* amorphous InGaZnO₄ with 6.9 OH groups/nm², C atom (bonded to H, O and 2 C) of intact adsorbed AlMe2(OiPr), coverage 0.86 per nm²: r2SCAN ΔSCF on r2SCAN+rVV10 geometries (remark: not checked against measurements; one small patch, and a learned potential made the glass; the surface is metastable, as it has a lower form; a bond of the surface opens) carbon 1s core-electron binding energy shift (ΔCEBE) relative to C bonded to H, O and 2 C in gaseous (CH3)2AlOCH(CH3)2 -0.50 eV, initial-state part of the C 1s shift (relative to C bonded to H, O and 2 C in gaseous AlMe2(OiPr)) 0.46 eV, final-state (screening) part of the C 1s shift (relative to C bonded to H, O and 2 C in gaseous AlMe2(OiPr)) -0.96 eV
* surface step MoO(C₂H₅)F₃* + H* → MoOF₃* + C₂H₆* on the (110) face of molybdenum: RPBE//rev-vdW-DF2 E_act vs. separately adsorbed reactants 0.98 eV
* (2×1) Si(100) with Cl on every dimer atom, one each, after 6.8 nm⁻² of the Cl is displaced by F, 1.18 nm² cell: r2SCAN+rVV10 average Bader charge, before surface modification, on surface Si atoms that receive 1 added F 0.74 e, Q_Bader (mean, after modification) of surface Si bonded to 1 added F 0.89 e, mean Si–Si back-bond length before modification, for back bonds that stay intact, surface Si bonded to 1 of the added F 2.377 Å, mean bond distance from surface Si carrying 1 added F to its back-bonded Si neighbours, intact bonds, after modification 2.377 Å
* α-quartz SiO2 in P3221, Cr on Si's site, charge 0, spin 1, about C2 symmetry, nucleus: Si with 4 O at 1.61 to 1.62 Å, 3.13 Å from the atom with the most spin, mean of 2 alike, the lower in isotropic coupling's size of 2 such: DD-PBE0 on HSE06 geometries Voronoi spin population of the atom 0.004 electrons
* Ru(0001)-(2×2) with 0.25 ML of O in hcp sites, C atom (in C6H5S; bonded to H and 2 C, and to O of the surface) of reacted PhSH (split into C6H5S (on O and Ru) and H (on Ru)), coverage 0.99 per nm²: r2SCAN ΔSCF on r2SCAN+rVV10 geometries (remark: not checked against measurements; other products may be lower) core-level C 1s binding-energy shift (relative to C bonded to H and 2 C in gaseous PhSH, 1.39 and 1.40 Å from its heavy neighbours, after adding the adsorbate-free surface's work function) 0.54 eV, initial-state part of the C 1s shift (relative to C bonded to H and 2 C in gaseous PhSH, 1.39 and 1.40 Å from its heavy neighbours, after adding the adsorbate-free surface's work function) 2.48 eV, final-state (screening) part of the C 1s shift (relative to C bonded to H and 2 C in gaseous PhSH, 1.39 and 1.40 Å from its heavy neighbours, after adding the adsorbate-free surface's work function) -1.94 eV
* a free-standing (001) film of 4 cation layers cut from polar orthorhombic (Pca21) HfO2, polar axis c, with 1 × (F⁻ added on the positive face and O replaced by F on the negative face) per 26 Å² cell: LDA on r2SCAN+rVV10 geometries (remark: not checked against measurements) surface energy per unit area (mean of both faces, relative to the crystal and free HF and H2O at 0 K) 1.24 J/m^2, total energy referenced to the monoclinic (P21/c) bulk crystal and isolated HF and H₂O at T = 0 K 553.3 meV per cation, E_rel of the parent crystal (reference: bulk monoclinic P21/c) 48.6 meV per cation, E_vac(P+ face) − E_vac(P− face) -1.02 eV